Simulation summary

Al2TaNbO8 [No. 65] by MACE-MPA-0 (machine-learned potential) -> mixing enthalpy with respect to Cmmm AlNbO4 and Cmmm AlTaO4 -1.387 meV atom⁻¹